{"formula": "Al3Sc (scandium trialuminide)", "sg": "Pm-3m", "case": "L1_2 structure, equibiaxial tension in the (110) plane with equal in-plane strains, free along the normal", "xc": "r2SCAN", "remark": "past the first instability in r2SCAN", "in-plane normal stress in the [001] direction at the highest stress (tensile positive, compressive negative) [GPa]": 17.7, "tension-positive in-plane direct stress at right angles to [001] at the highest stress reached [GPa]": 14.0, "minimum Al–Al distance at maximum stress among atoms that are neighbors in the unstrained crystal [Å]": 2.76, "longest Al–Al bond length at peak stress (bonds as defined in the unstrained crystal) [Å]": 3.41, "minimum Al–Sc distance at maximum stress among atoms that are neighbors in the unstrained crystal [Å]": 2.76, "largest separation of initially neighbouring aluminum and scandium atoms at the highest stress reached [Å]": 3.41}
{"formula": "near-interfacial O_i defect in an a-HfO2/a-InGaZnO4 stack", "case": "interface 2, 0.7 Å into a-InGaZnO4, bonds to 1 Hf + 1 In + 1 O (q = +1) and to 2 Hf + 1 In (q = -2)", "xc": "TASK", "remark": "one site in one model; the same calculation in HSE06 missed its lab check", "U_eff = E(q+1) + E(q−1) − 2E(q) at q = 0 [eV]": 1.09}
{"formula": "gas-phase ion-pair formation e⁻ + SbH(NEtMe)2 → SbH(NEtMe)⁻ + NEtMe⁺ (rearranged) + e⁻", "xc": "r2SCAN-D4//ωB97X-D3(BJ)", "remark": "not checked against measurements", "reaction threshold energy from thermochemistry at 0 K [eV]": 6.16}
{"formula": "Si0.5Ge0.5(100) with every dimer's Si capped by OH and its Ge by H, the OH groups on alternate sides of the row", "case": "band of the O-H stretch of OH bonded to Si (one mode per cell) at the reacting site after the step O-H* + Hf(NMe2)4 → O-Hf(NMe2)3* + HNMe2, cell area 1.2 nm²", "xc": "rev-vdW-DF2", "remark": "one random arrangement of the alloy; the product may have lower forms", "mean length of the bonds involved in the stretch [Å]": 0.973}
{"formula": "amorphous In-Ga-Zn oxide (In:Ga:Zn = 2:3:1)", "case": "Ga atom (bonded to 4 O; 2.73 Å from the defect) at interstitial H (charge -1; as H on metal; nearest metals In at 1.9 Å, In at 2.0 Å, Ga at 2.7 Å, In at 3.1 Å and Zn at 3.2 Å)", "xc": "HSE06 on r2SCAN geometries", "remark": "such values missed their lab check; a learned potential made the glass; usually not the lowest form at this charge; includes a lasting rearrangement of the glass", "C_Q(⁷¹Ga) [MHz]": 15.9}
{"formula": "reaction cyclo[CCCH2CHCHCHCHCH2]* → cyclo[CCCH2CHCHCHCHCH]* + H* on Al/Cu-terminated θ-CuAl2(101)", "xc": "r2SCAN+rVV10//rev-vdW-DF2", "remark": "not checked against measurements", "energy change of the surface reaction, each species adsorbed on its own [eV]": -0.33}
{"formula": "a-InGaZnO (In:Ga:Zn = 1:1:2)", "case": "O atom (bonded to 2 Ga and 1 Zn; 2.82 Å from the defect) at an O vacancy holding one H (charge +1; as H on metal; the missing O was bonded to 2 Ga and 1 Zn; nearest metals Ga at 1.8 Å, Zn at 2.2 Å, Ga at 2.9 Å, Zn at 3.1 Å and Zn at 3.2 Å)", "xc": "r2SCAN", "remark": "such values missed their lab check; a learned potential made the glass; includes a lasting rearrangement of the glass", "¹⁷O quadrupole coupling constant (C_Q) [MHz]": 5.57, "asymmetry parameter of the nuclear quadrupole interaction": 0.15}
{"formula": "ordered Hf0.5Zr0.5O2", "sg": "Pc", "case": "Ti at the Hf position next to Sr at the Hf position, spin-1/2 center of approximate C1 symmetry in the -1 charge state, polar o-phase, Hf and Zr ordered on alternate (001) planes", "xc": "r2SCAN on HSE06 geometries", "remark": "this charge is never the stable one", "total hafnium spin population [electrons]": -0.02, "total oxygen spin population [electrons]": 1.00, "total strontium spin population [electrons]": 0.02, "total titanium spin population [electrons]": 0.00, "total zirconium spin population [electrons]": -0.01}